First-principles data

We ran r2SCAN+rVV10 on recoil-free γ-ray resonance absorption by antimony-121 in hexagonal ZrSb (P6$_{3}$/mmc, no. 194) and found that its site-averaged isomer shift δ$_{IS}$ (rel. to InSb) is 1.63 mm/s.
When recoil-free γ-ray resonance absorption by antimony-121 in monoclinic Zr$_{3}$Pd$_{4}$Sb$_{4}$ (Pm, no. 6) is calculated with r²SCAN, the site-averaged isomer shift δ$_{IS}$ (rel. to InSb) is 1.75 mm/s.
We ran r2SCAN+rVV10 on recoil-free γ-ray resonance absorption by antimony-121 in orthorhombic RuSb$_{2}$Te (Immm, no. 71) and found that its site-averaged isomer shift δ$_{IS}$ (rel. to InSb) is -0.30 mm/s.
We ran r²SCAN on recoil-free γ-ray resonance absorption by antimony-121 in orthorhombic SrCuSbS$_{3}$ (Pbam, no. 55) and found that its site-averaged isomer shift δ$_{IS}$ (rel. to InSb) is -3.77 mm/s.